Simulation summary

## Au4PbSiP4 in Amm2
PBE results
remark: doubtful: the cell and its end members may not have kept one structure
energy relative to the composition-weighted average of Au₂PbP₂ and Au₂SiP₂ in their Cmcm forms: -15.05 meV per atom